Simulation summary

- In₂O₃ (Pbcn): SCAN calculated E_g^dir 1.450 eV; vs observed: In2O3 (Ia-3): band gap = 2.6 eV
- Pd (I4/mmm): PBEsol (remark: doubtful: the cell is unstable against strain in DFT) elastic stiffness constant C11 178.3 GPa, elastic stiffness constant C12 224.8 GPa, elastic stiffness constant C13 189.5 GPa, elastic stiffness constant C33 238.8 GPa, elastic stiffness constant C44 94.12 GPa
- In₄Se₃S, 2D form, under an in-plane biaxial strain of +2.4%: HSE06@PBE calculated E_g^dir 1.900 eV
- NbWAl (P6̄m2): PBEsol (remark: doubtful: the cell is unstable against strain in DFT) elastic stiffness constant C11 345.0 GPa, elastic stiffness constant C12 167.5 GPa, elastic stiffness constant C13 58.50 GPa, elastic stiffness constant C33 413.9 GPa, elastic stiffness constant C44 -58.68 GPa